Computed values

[hybrid DFT (HSE06)] 4H-CSi, Re-on-Si substitution (ReSi), 4H polytype, charge 0, spin 1/2, on the hexagonal site of Si, about Cs symmetry, nucleus: Si with 4 C at 1.86 to 1.89 Å, 3.11 Å from the atom with the most spin (remark: a mean over unlike nuclei or directions; the isotropic part lacks core polarization): ²⁹Si principal hyperfine coupling constant (smallest in magnitude) = -18.4 MHz, ²⁹Si hyperfine parameter A_2 (principal values ordered by magnitude) = -18.4 MHz, ²⁹Si HF tensor principal value A_ii (largest in magnitude) = -27.8 MHz
[hybrid DFT (HSE06)] beta-Si3N4 (P63/m), Si on N's site next to Ti on Si's site, charge +2, spin 3/2, on the N site with 3 Si at a mean 1.74 Å, about Cs symmetry, nucleus: Si with 4 N at 1.73 to 1.75 Å, 4.14 Å from the atom with the most spin, mean of 2 alike (remark: the ground state is unsure; the isotropic part lacks core polarization): ²⁹Si principal hyperfine coupling constant (smallest in magnitude) = -5.46 MHz, ²⁹Si hyperfine parameter A_2 (principal values ordered by magnitude) = -5.65 MHz, ²⁹Si HF tensor principal value A_ii (largest in magnitude) = -7.05 MHz